Simulation summary

The ligand transfer Cl* + Hacac → acac* + HCl, which hands acac to a top Ga atom (originally bonded to 3 N and 2 Cl) on GaN(0001):Cl (3 Cl per 4 top Ga) (simulation cell with a 1.05 nm² cross-section parallel to the surface) was studied in r2SCAN+rVV10 (remark: other bonds change too; the polar slab has an unscreened field), where its r(O-Ga) at the TS, bond formed equals 1.91 Å, its r(H-Cl) at the TS, bond formed equals 1.35 Å, its H-O separation at the saddle point (bond broken in the reaction) equals 1.74 Å, its Cl-Ga separation at the saddle point (bond broken in the reaction) equals 2.34 Å and its minimum possible magnitude of the TS imaginary frequency equals 575 1/cm.